A Ge-for-P substitution in ordered AlP0.5As0.5 (No. 115) (25% Ge substitution) was studied in DFT-PBE, where its length of lattice vector a equals 3.970 angstrom, its unit-cell parameter c equals 11.53 angstrom, its average distance from the impurity site to the 4 nearest atoms equals 2.495 angstrom and its volumetric strain based on volume per atom equals 2.257 %.

Hg2Zn4S5Se (No. 8) was studied in DFT-PBEsol, where its length of lattice vector a equals 6.807 angstrom, its unit cell dimension b equals 3.930 angstrom and its unit-cell parameter c equals 19.62 angstrom.

Within DFT-PBEsol, a Zr-for-Hf substitution in C15 HfZn2 (1 of 8 replaced) is found to have a length of lattice vector a of 7.242 angstrom, an average distance from the impurity site to the 16 nearest atoms of 3.040 angstrom and a volumetric strain based on volume per atom of 0.288 %.

famatinite-type Cu3AsSe4 was studied in DFT-PBE, where its length of lattice vector a equals 5.638 angstrom and its unit-cell parameter c equals 11.19 angstrom. In the lab, it shows a = 5.57, c = 10.957 Å (tetragonal, sphalerite-like).

Within r²SCAN+D3(BJ), a P-for-S substitution (site 1 of 4) in ordered Ti0.5Zr0.5S2 (No. 164) (3.12% P substitution) is found to have a length of lattice vector a of 3.550 angstrom, a unit-cell parameter c of 22.76 angstrom, an average distance from the impurity site to the 3 nearest atoms of 2.457 angstrom and a volumetric strain based on volume per atom of -0.876 %.

the magnesium chloride MgCl2 (No. 136) (-1% biaxial strain in the (001) plane) was studied in DFT-PBE, where its length of lattice vector a equals 5.954 angstrom and its unit-cell parameter c equals 3.761 angstrom.

Within DFT (r2SCAN), a F-for-O substitution in barium zirconium titanium oxide Ba2ZrTiO6 (No. 225) (1 of 24 replaced) is found to have a length of lattice vector a of 8.207 angstrom, an average distance from the impurity site to the 2 nearest atoms of 2.174 angstrom and a volumetric strain based on volume per atom of 0.597 %.

Within DFT (r2SCAN), Sb substituting for Sn (next to 2 Ge and 2 Si) in Si5GeSn4 (Cm) (25% Sb) is found to have a length of lattice vector a of 21.48 angstrom, a unit cell dimension b of 4.301 angstrom, a unit-cell parameter c of 5.789 angstrom, an average distance from the impurity site to the 4 nearest atoms of 2.660 angstrom and a volumetric strain based on volume per atom of 0.606 %.

Within DFT-PBE, a B-for-Si substitution in SiC (No. 119) (6.25% B-doped, under +1% (001) epitaxial strain) is found to have a length of lattice vector a of 3.133 angstrom, a unit-cell parameter c of 4.298 angstrom, an average distance from the impurity site to the 4 nearest atoms of 1.767 angstrom and a volumetric strain based on volume per atom of -1.346 %.

Re substituting for Mo in TaMoS4 (P-6m2) (1 in 4) was studied in PBE+D3(BJ), where its length of lattice vector a equals 3.220 angstrom, its unit-cell parameter c equals 11.87 angstrom, its average distance from the impurity site to the 6 nearest atoms equals 2.399 angstrom and its volumetric strain based on volume per atom equals -1.686 %.

Within DFT-PBEsol, InGaNSb (R3m) is found to have a length of lattice vector a of 3.877 angstrom, a unit-cell parameter c of 19.73 angstrom, a mass density of 6.213 g cm⁻³, a mean nearest-neighbour distance of 2.181 angstrom and a minimum interatomic distance of 1.930 angstrom.

Within DFT-PBEsol, intermetallic Au3Cu (No. 123) is found to have a length of lattice vector a of 2.836 angstrom, a unit-cell parameter c of 7.762 angstrom, a mass density of 17.41 g cm⁻³, a mean nearest-neighbour distance of 2.710 angstrom and a minimum interatomic distance of 2.668 angstrom.

Within DFT (r2SCAN), the magnesium mercury zinc oxide Mg2HgZnO4 (No. 38) is found to have a length of lattice vector a of 3.308 angstrom, a unit cell dimension b of 7.862 angstrom and a unit-cell parameter c of 8.429 angstrom.

Within DFT-PBE, HfZrGe2O8 (No. 82) is found to have a length of lattice vector a of 4.906 angstrom and a unit-cell parameter c of 10.67 angstrom.

A Cl-for-F substitution in Mn2NF (No. 166) (1 of 7 replaced) was studied in DFT-PBE (remark: not the ground state), where its length of lattice vector a equals 3.095 angstrom, its unit-cell parameter c equals 16.45 angstrom, its average distance from the impurity site to the 6 nearest atoms equals 2.682 angstrom and its volumetric strain based on volume per atom equals 6.814 %.

Within DFT-PBEsol, a Sn-for-Al substitution (next to 2 As and 2 P) in Al3P2As (No. 44) (1 of 15 replaced) is found to have a length of lattice vector a of 3.931 angstrom, a unit cell dimension b of 11.84 angstrom, a unit-cell parameter c of 5.536 angstrom, an average distance from the impurity site to the 4 nearest atoms of 2.568 angstrom and a volumetric strain based on volume per atom of 1.104 %.

A Sn-for-Sc substitution in scandium copper indium oxide ScCu2InO4 (No. 164) (1 of 4 replaced) was studied in DFT (LDA), where its length of lattice vector a equals 3.250 angstrom, its unit-cell parameter c equals 11.37 angstrom, its average distance from the impurity site to the 6 nearest atoms equals 2.153 angstrom and its volumetric strain based on volume per atom equals 2.000 %.

Within DFT-PBE, a Ni-for-Co substitution (site 1 of 3) in intermetallic Co5Pd2 (No. 166) (5% Ni substitution) is found to have a length of lattice vector a of 2.613 angstrom, a unit-cell parameter c of 44.00 angstrom, an average distance from the impurity site to the 12 nearest atoms of 2.545 angstrom and a volumetric strain based on volume per atom of -0.017 %.

Within DFT-PBEsol, I substituting for Se (site 1 of 3) in PbPSe3 (P21/c) (1 in 24) is found to have a length of lattice vector a of 6.985 angstrom, a unit cell dimension b of 7.645 angstrom, a unit-cell parameter c of 11.77 angstrom, an average nearest-neighbor distance at the doped site of 2.859 angstrom and a volumetric strain based on volume per atom of 1.588 %.

Within DFT-PBE, a Ti-for-Zr substitution in zirconium oxide ZrO2 (No. 137) (1 of 8 replaced) is found to have a length of lattice vector a of 3.630 angstrom, a unit-cell parameter c of 5.133 angstrom, an average distance from the impurity site to the 4 nearest atoms of 1.887 angstrom and a volumetric strain based on volume per atom of -2.413 %.

Within PBE+D3(BJ), Zn substituting for Ga (site 4 of 4) in δ-GaSe (P63mc) (1 in 24) is found to have a length of lattice vector a of 3.792 angstrom, a unit-cell parameter c of 31.40 angstrom, an average distance from the impurity site to the 4 nearest atoms of 2.444 angstrom and a volumetric strain based on volume per atom of -0.799 %.

A Bi-for-Te substitution (4-fold site) in sodium aluminum telluride NaAlTe2 (No. 38) (1 of 18 replaced) was studied in PBE+D3(BJ), where its length of lattice vector a equals 3.894 angstrom, its unit cell dimension b equals 3.817 angstrom, its unit-cell parameter c equals 14.94 angstrom, its average distance from the impurity site to the 4 nearest atoms equals 2.859 angstrom and its volumetric strain based on volume per atom equals 0.584 %.

A S-for-As substitution (site 3 of 3) in ordered AlAs0.5Sb0.5 (No. 1) (1 of 6 replaced) was studied in DFT-PBE, where its length of lattice vector a equals 4.246 angstrom, its unit cell dimension b equals 7.337 angstrom, its unit-cell parameter c equals 11.11 angstrom, its average distance from the impurity site to the 4 nearest atoms equals 2.553 angstrom and its volumetric strain based on volume per atom equals -0.076 %.

Within DFT-PBE, Ga substituting for Al in Zr4CdAlC2 (P-6m2) (under -0.75% of biaxial strain in the (0001) plane, 1 in 4) is found to have a length of lattice vector a of 3.296 angstrom, a unit-cell parameter c of 15.04 angstrom, an average distance from the impurity site to the 12 nearest atoms of 3.167 angstrom and a volumetric strain based on volume per atom of -0.252 %.